Simulation summary

Within GGA-PBEsol, GePt2Si2 (P21/m, No. 11) is found to have a minimum interatomic distance of 2.373 Å.
Within r²SCAN, the (001) surface plane of hafnium oxide (Hf2O) (Pnnm, No. 58) (thickness t = 7.9 Å) is found to have an average DOS within approximately ±0.2 eV of the Fermi level of 0.636 states/eV per atom.
A neutral Ga antisite on the Pd site (site 2 of 3) in barium palladium gallium antimonide (Ba2Pd4GaSb3) (P-4m2, No. 115) (30-atom cell, chemical potentials of the pure elements) was studied in GGA-PBEsol, where its defect formation enthalpy ΔH_f equals 0.47 eV.
Within HSE12, the (110) surface plane of potassium gold carbide (KAuC2) (P4/mmm, No. 123) (thickness t = 12.0 Å) is found to have a theoretical E_g (direct) of 3.220 eV.
Within r²SCAN+rVV10, Co substituting for Sn in 2H-SnS2 (P-3m1) (1 in 9) is found to have a theoretical widest band gap in the vicinity of the Fermi level of 1.436 eV and a theoretical electronic gap between occupied and empty levels of 0.000 eV. As measured, undoped SnS2 (CdI2 type, P-3m1) has a band gap of 2.21 eV (single crystal, 300 K, indirect, allowed transitions, optical absorption).
Within AM05, a neutral Ge antisite on the Sn site in AgAs4GeSn2 (I-42m, No. 121) (32-atom cell, chemical potentials of the pure elements) (remark: doubtful: it includes the strain energy of another functional's geometry) is found to have a defect formation enthalpy ΔH_f of 0.18 eV.
Within GGA-PBEsol, the (010) surface plane of lanthanum silver silicide (La2AgSi) (P21/m, No. 11) (thickness t = 8.8 Å) is found to have a theoretical bandgap of 0.00 eV.
Within PBEsol+D3(BJ), a 2D slab of Cl6Li2Te (P-31m, No. 162) (layer number N = 1) is found to have an electron effective mass m* of 1.26 m_e.
Within r²SCAN, Ge3SeSn2Te4(11-20) surface (R3m, No. 160) (thickness t = 6.5 Å) (remark: doubtful: the cell's symmetry or starting geometry may have kept it from a lower structure) is found to have a surface energy σ of 0.35 J m⁻².
strontium bismuth bromide (Sr4BiBr5) (C2/m, No. 12) was studied in PET-OMat-S (machine-learned potential), where its V/N equals 40.8 Å³ per atom.
The (010) surface of Sc5ZrN6 (C2/m) (9.5 Å film) was studied in GGA-PBEsol, where its surface energy σ equals 2.85 J m⁻².
Within BEEF-vdW, cesium ytterbium iodide (CsYbI3) (Pnma, No. 62) (remark: 4f levels left out) is found to have a theoretical E_g (direct) of 4.079 eV.
Neutral interstitial Sr in Sr3Ru4Sn4 intermetallic (I-42m, No. 121) (33-atom cell, chemical potentials of the pure elements) was studied in PET-MAD-S 1.6 (machine-learned potential), where its defect formation enthalpy ΔH_f equals 2.13 eV.
ClSbSe (R-3m, No. 166) was studied in SevenNet-0+D3(BJ) (machine-learned potential) (remark: doubtful: it relaxed to a cell whose proportions differ from the given one's by over 8%), where its V/N equals 27.7 Å³ per atom.
Within r²SCAN, silver gold vanadium selenide (AgAu2VSe4) (P-42m, No. 111) (remark: doubtful: the cell and its end members may not have kept one structure) is found to have a mixing energy relative to Au3VSe4 and Ag3VSe4 in the P-43m structure of -0.112 meV atom⁻¹.
A neutral Si antisite on the Ni site (site 2 of 3) in lanthanum nickel silver silicide (La2Ni4AgSi3) (P-4m2, No. 115) (30-atom cell, chemical potentials of the pure elements) was studied in HSE (remark: doubtful: it includes the strain energy of another functional's geometry), where its defect formation enthalpy ΔH_f equals 0.21 eV.
gallium tantalum telluride (Ga16TaTe15) (P3m1, No. 156) was studied in r²SCAN+D3(BJ), where its average DOS within approximately ±0.4 eV of the Fermi level equals 0.148 states/eV per atom.
Within HSE, Se substituting for O (site 2 of 5) in K2N2O5 (P1) (1 in 20) is found to have a theoretical widest band gap in the vicinity of the Fermi level of 3.082 eV and a theoretical electronic gap between occupied and empty levels of 3.082 eV.
BaGdS2 (C2/m) was studied in GGA-PBEsol, where its average DOS within approximately ±0.4 eV of the Fermi level equals 1.383 states/eV per atom, its near-E_F spin polarization equals -76.87 % and its largest local spin magnetic moment μ_spin equals 6.710 μ_B.
A neutral Au monovacancy in La2Rh2Au intermetallic (Cmmm, No. 65) (25-atom cell, chemical potentials of the pure elements) was studied in r²SCAN+D3(BJ), where its defect formation enthalpy ΔH_f equals 2.16 eV.
The (100) surface of La2ScGe2 (P4/mbm) (11.2 Å film) was studied in r²SCAN, where its surface energy σ equals 1.27 J m⁻².
Within GGA-PBEsol, the (11-20) surface of Cd2HgSSe2 (P3m1) (8.5 Å film) is found to have a surface energy σ of 0.29 J m⁻².
ordered Mg0.4Zn0.6O (Imm2, No. 44) was studied in r²SCAN+D4 (remark: doubtful: it includes the strain energy of another functional's geometry), where its formation energy per atom equals -2.20 eV/atom.
A Hf dopant on an Y site (site 2 of 2) in yttrium zinc oxide (Y2ZnO4) (C2/m, No. 12) (substituted fraction x = 1/8) was studied in r²SCAN, where its cell spin magnetic moment equals 1 μ_B and its largest local spin magnetic moment μ_spin equals 0.055 μ_B.
Br2ClCr (C2/m, No. 12) was studied in HSE, where its magnetization M equals 0.75 Bohr magnetons per atom.
The (101) surface of Cr2Rh3 (I4/mmm) (7.8 Å film) was studied in r²SCAN (remark: doubtful), where its film thickness measured between the outermost atomic centers equals 7.323 Å.
MgYSc2Zn4 intermetallic (R-3m, No. 166) was studied in PET-MAD-S 1.6 (machine-learned potential), where its V/N equals 19.4 Å³ per atom.
A Cd dopant on a Hg site in HgS4SeZn4 (R3m, No. 160) (substituted fraction x = 1/4) was studied in HSE, where its theoretical widest band gap in the vicinity of the Fermi level equals 2.025 eV and its theoretical electronic gap between occupied and empty levels equals 2.025 eV.
Ga5Ge6O30Sc7 (P1, No. 1) was studied in GGA-PBEsol, where its electron effective mass m* equals 0.41 m_e.
Within OFR2, a neutral Cd-on-Tl antisite in TlCdSb (Pnma) (24-atom cell) is found to have an average DOS within approximately ±0.4 eV of the Fermi level of 0.182 states/eV per atom.
Within r²SCAN, neutral interstitial Tl in thallium manganese aluminum fluoride (TlMnAlF6) (P312, No. 149) (supercell size: 27 atoms) is found to have a largest displacement magnitude among host-lattice atoms of 0.441 Å.
Within LDA, F2O4Pb2S(001) surface (C2/c, No. 15) (thickness t = 8.2 Å) is found to have a theoretical E_g (direct) of 3.745 eV.